Simulation summary

When Ag7Cu3 in #38 is calculated with PET-OMAD-S (machine-learned potential), the formation energy from the elements is 0.06 eV/atom.
When Ag3CuHg2S8Si2 in #1 is calculated with optPBE-vdW (remark: doubtful: it includes the strain energy of another functional's geometry), the formation energy from the elements is -0.41 eV/atom.
When KLiMgO2 in #12 is calculated with PBEsol, the formation energy from the elements is -1.97 eV/atom.
We ran PBEsol on AlIn2PtSn2Sr3 in #38 and found that its formation energy from the elements is -0.63 eV/atom.
We ran MACE-MPA-0 (machine-learned potential) on Sr2AgPdAu8 in P-6m2 and found that its formation energy from the elements is -0.45 eV/atom.
When Hf3TiZr4O4 in P3m1 is calculated with PBEsol, the formation energy from the elements is -1.81 eV/atom.
We ran HSE06 on PdTa3 in #65 (remark: doubtful: it includes the strain energy of another functional's geometry) and found that its formation energy from the elements is -0.21 eV/atom.
When Mo2ReS8V in #44 is calculated with r2SCAN+D3(BJ), the formation energy from the elements is -1.03 eV/atom.